First-principles data

tetragonal MoSi2 [I4/mmm], free-standing (001) slab, 3.13 nm thick,, atomic layers: 24, termination: Si on Mo (both surfaces), as-cut outer layer spacing: 1.29 Å by PBEsol on rescaled r2SCAN geometries → g(E_F), electronic density of states per atom at the Fermi level 0.173 states/(eV atom)